DFT results

Within r2SCAN+rVV10, acetic acid adsorbed on fluorinated bixbyite In2O3(111), with 3.4 bridging F per nm² (undissociated, 0.56 molecules/nm²) is found to have a substrate deformation energy E_def,sub of 0.23 eV, an adsorbate contribution to the deformation energy of 0.51 eV, an interaction energy between the deformed adsorbate and the deformed surface of -2.33 eV and a ΔEc,nl on adsorption (nonlocal dispersion term) of -0.25 eV.
the oxygen vacancy near the interface of nitridation-treated SiO₂ on the polar surfaces of 4H-SiC (0.4 Å into the amorphous SiO2 from interface 1, the Si face, (0001), of 4H-SiC against nitrided SiO2, total charge 0, reaction: Si-Si + H2 → Si-H + H-Si) was studied in r2SCAN + transition-state theory with a kT/h prefactor (remark: one path at one site in one model; may include a change elsewhere in the stack; not checked against measurements), where its common logarithm of the forward rate coefficient in s⁻¹, with zero-point correction, at 125 °C equals -10.9, its common logarithm of the forward rate coefficient in s⁻¹, with zero-point correction, at 400 °C equals -0.9, its log10 k_−1 (k_−1 in s⁻¹, reverse step, ZPE-corrected) at 125 °C equals -13.4 and its log10 k_−1 (k_−1 in s⁻¹, reverse step, ZPE-corrected) at 400 °C equals -2.4.
The reaction OH* + imidazole → N2C3H3* + H2O on amorphous HfO₂ surface with an OH density of 6.7 nm⁻² (1.19 nm² supercell) was studied in r2SCAN+rVV10 (remark: one patch of a glass that a learned potential made), where its q_Bader of the reacting O atom at the transition state equals -1.29 e and its q_Bader of the reacting H atom at the transition state equals 0.60 e.
The band of the O-H stretch of OH bonded to Si (one mode per cell) at the reacting site before the step O-H* + O-MoCl4* → (O)2MoCl3* + HCl (earlier: MoCl5 binds at O-H and loses Cl as HCl) on amorphous SiO2 with 4.1 OH per nm² (1.5 nm² cell) was studied in PBEsol (remark: not checked against measurements; one small patch, and a learned potential made the glass), where its infrared intensity per cell for polarization perpendicular to the surface equals 60 km/mol.
An O atom (bonded to 1 In and 3 Ga; 3.83 Å from the defect) at interstitial H (charge -1; as H on metal; nearest metals Zn at 1.6 Å, Ga at 1.7 Å, Zn at 3.0 Å, Zn at 3.2 Å and Ga at 3.3 Å) in amorphous-phase InGaZnO₄ was studied in r2SCAN (remark: not checked against measurements; a learned potential made the glass; usually not the lowest form at this charge; without the cell's charged background, about 0.2 eV higher per unit of positive charge; with the core hole its sign may differ), where its initial-state ΔBE(O 1s) vs. the O mean in the defect-free film equals -0.19 eV and its defect-induced initial-state shift in the O 1s binding energy of the same atom equals 0.07 eV.
An N atom (bonded to 4 Mo of the surface) of adsorbed atomic N on Mo(110) with half a monolayer of O adsorbed at three-fold hollows in a (2×1) pattern (coverage 0.89 × 10¹⁴ cm⁻²) was studied in r2SCAN+rVV10, where its shortest N–Mo bond length to the surface equals 1.95 angstrom, its longest N–Mo bond length to the surface equals 2.16 angstrom and its vertical offset Δz from the highest non-H atom of the pre-adsorption surface equals -0.4 angstrom.
An O atom (bonded to 3 In; 3.34 Å from the defect) at an O vacancy holding two H (charge 0; as two H on metals; the missing O was bonded to 2 In and 2 Zn; nearest metals Zn at 1.9 Å, In at 2.2 Å, Zn at 2.5 Å, In at 2.5 Å and Zn at 3.0 Å) in a-In–Ga–Zn–O with cation ratio In:Ga:Zn = 3:1:1 was studied in r2SCAN (remark: such values missed their lab check; a learned potential made the glass), where its ¹⁷O quadrupole coupling constant (C_Q) equals 6.13 MHz and its asymmetry parameter η of the electric field gradient tensor equals 0.23.
Within r2SCAN+rVV10, the reaction O-H* + SiH2Cl2 → O-SiH2Cl* + HCl (first ligand exchange) on 2×1-reconstructed silicon (100) surface with each dimer capped by one OH and one H, every OH at the same end along the row (1.18 nm² supercell) is found to have a zero-point correction to the barrier height measured from the adsorbed reactants of 0.00 eV, a ΔZPE‡ relative to the separated reactants of 0.04 eV, a ZPE correction to E_ads (before reaction) of 0.04 eV and a zero-point energy correction to the reaction energy (separated reactants to separated products) of -0.09 eV.
Within CCSD(T)//ωB97X-D3(BJ), ion-pair production in the gas phase (e + Sb(SiH₃)₃ → SiH₃⁺ + Sb(SiH₃)₂⁻ + e) (remark: not checked against measurements) is found to have a reaction threshold energy from thermochemistry at 0 K of 8.50 eV.
Within rev-vdW-DF2, NH₂/IrSi(011), Si-terminated (axes b < a < c) (surface cell area 1.57 nm²) is found to have a work function of the adsorbate-covered surface at 0.6 per nm² of 4.72 eV, a mean Bader charge per adsorbate at 0.6 per nm² of -0.71 e, a work function of the adsorbate-covered surface at 2.5 per nm² of 4.25 eV, a mean Bader charge per adsorbate at 2.5 per nm² of -0.68 e, a work function of the adsorbate-covered surface at 5.1 per nm² of 3.82 eV and a mean Bader charge per adsorbate at 5.1 per nm² of -0.70 e.
the reaction Ti(N(CH3)2)2Cl2* + Si* → Ti(N(CH3)2)2Cl* + SiCl* on Si-terminated C54-TiSi2(111) was studied in RPBE//rev-vdW-DF2 (remark: this method puts whole depositions too far uphill; the surface itself rearranges), where its reaction energy with each species adsorbed separately equals 0.27 eV.
Within B2GP-PLYP-D3(BJ)//ωB97X-D3(BJ), gaseous BiF3 (name: bismuth trifluoride) (remark: not checked against measurements) is found to have a vertical ionization potential of 12.71 eV, an ionization energy (adiabatic) of 12.51 eV, an EA_vert of 0.66 eV, an adiabatic electron affinity (AEA) of 1.53 eV and a vertical detachment energy of the anion of 3.31 eV.
Within r2SCAN+rVV10//rev-vdW-DF2, the reaction cyclo[C(C(C)(CH))CHCHC(CH2)CHCH]* → cyclo[C(C(C)2)CHCHC(CH2)CHCH]* + H* on Ru(0001) (remark: not checked against measurements) is found to have a reaction energy with each species adsorbed separately of -0.15 eV.
the removal of one fluorine atom from an isolated CuF₂ molecule to leave CuF was studied in B2GP-PLYP-D3(BJ)//ωB97X-D3(BJ) (remark: not checked against measurements), where its bond dissociation energy at 0 K equals 3.29 eV.
N_O in amorphous In-Ga-Zn-O (In:Ga:Zn = 2:1:3) (charge +1, as N bonded to an O, with O bonded to Zn at 2.02 Å, Zn at 2.06 Å, In at 2.43 Å, and N bonded to Ga at 1.98 Å, In at 2.20 Å, In at 2.24 Å) was studied in r2SCAN (remark: a learned potential made the glass), where its length of the O–N bond equals 1.542 angstrom, its highest harmonic wavenumber of the defect with the host atoms frozen equals 738 cm⁻¹, its net atomic charge of that O from Bader analysis equals -0.91 e and its net atomic charge of that N from Bader analysis equals -0.89 e.
adsorbed H₂O on Al/Co-terminated CoAl(110) was studied in optB88-vdW//rev-vdW-DF2 (remark: the same calculation in rev-vdW-DF2 missed its lab check on binding energies), where its adsorption Gibbs free energy ΔG_ads(T, p) at T = 200 °C and p = 10 Pa, harmonic approximation equals 0.60 eV, its adsorption Gibbs free energy ΔG_ads(T, p) at T = 300 °C and p = 10 Pa, harmonic approximation equals 0.81 eV and its adsorption Gibbs free energy ΔG_ads(T, p) at T = 400 °C and p = 10 Pa, harmonic approximation equals 1.01 eV.
the solid [Ru(acac)3] complex (type: molecular crystal, space group: P21/c, Z (primitive): 4, model: ordered (actual crystal disordered)) was studied in rev-vdW-DF2 (remark: this method missed its lab check on differences between like compounds; this functional's sublimation energies depend on the pseudopotentials), where its electronic sublimation energy (no vibrational corrections) equals 145.8 kJ mol⁻¹, its heat of sublimation at 298 K equals 140.4 kJ mol⁻¹, its intermolecular cohesive energy (molecules fixed in their crystal conformation) equals 154.0 kJ mol⁻¹ and its energy change on relaxing an isolated molecule from its crystal geometry equals -8.1 kJ mol⁻¹.
Within transition-state theory on r2SCAN+rVV10, RuO4 adsorbed on a full inhibitor layer of acetylacetone (enol) (bound by Hacac → C5H7O2* + ½ H2; 2.7 per nm²), less one molecule per cell, on clean Cu(111) (10 Pa gas pressure, 1.48 nm² cell) (remark: not checked against measurements; the inhibitors move aside, over an unknown barrier; with estimated vibrations) is found to have a log10 of the equilibrium fractional coverage by the intact molecule at 250 °C, ignoring reactions of 0.0.
Within HSE06, substitutional aluminum (Al_In) near the interface in an amorphous HfO₂-on-In₂O₃ stack, both layers amorphous (distance from interface 1 into the amorphous In₂O₃: 0.3 Å) (remark: one site in one model; shallow levels aren't counted) is found to have a lowest-formation-energy charge state across the whole amorphous In₂O₃ band gap of 0.00 e.
The reaction OH* + H2 → H* + H2O on amorphous MoO3 with 4.1 OH per nm² (a model of molybdenum's native oxide) (1.46 nm² cell) was studied in r2SCAN+rVV10 (remark: not checked against measurements; one patch of a glass that a learned potential made; other bonds change too), where its reaction energy including product desorption, relative to the separated reactants equals 1.93 eV and its byproduct desorption energy, E_des equals 0.90 eV.
Within r2SCAN-D4//PBE0-D3(BJ), the gas-phase reaction Y(OEt)3 + NH3 → Y(NH2)(OEt)2 + EtOH (remark: not checked against measurements) is found to have an enthalpy change of the reaction at 298 K of 81.1 kJ mol⁻¹.
a threefold-coordinated Si atom (Si_3≡Si•) near the interface of HfO₂/SiO₂ on Si(001) (0.6 Å into the Si from interface 4, the lower (001) face of Si against SiO2, total charge 0, reaction: Si-F + H2O → Si-OH + HF) was studied in RPBE (remark: one path at one site in one model; not checked against measurements), where its energy of the initial state with respect to a lone neutral passivated site and a free H₂O molecule equals 0.97 eV, its saddle-point energy measured from the neutral passivated site and a gas-phase H₂O molecule at infinite separation equals 2.22 eV and its final-state energy EFS measured from the neutral passivated site and gas-phase H₂O at infinite separation equals 1.31 eV.
a pair of neutral Mg and V atoms in vacuum (lowest-energy electronic state found) was studied in scalar-relativistic r2SCAN, where its energy gap between the two lowest electronic configurations found at 1.8 Å equals 0.47 eV, its energy gap between the two lowest electronic configurations found at 2 Å equals 0.10 eV, its energy gap between the two lowest electronic configurations found at 2.2 Å equals 0.20 eV, its energy gap between the two lowest electronic configurations found at 2.4 Å equals 0.29 eV and its energy gap between the two lowest electronic configurations found at 2.6 Å equals 0.23 eV.